Computed values

When Ni2Si (Pnma) is measured, the work function is 4.94 eV. We ran GGA-PBEsol on a (101̄0)-oriented surface of hexagonal dinickel silicide [P6̄2m, #189] (slab thickness = 5.5 Å) and found that its E_vac − EF is 5.05 eV.
When monoclinic ordered GeS₀.₅Se₁.₅ [Cm, #8] is calculated with rVV10, the calculated maximum gap around the Fermi energy is 0.625 eV and the calculated ε(lowest unoccupied) − ε(highest occupied) is 0.625 eV.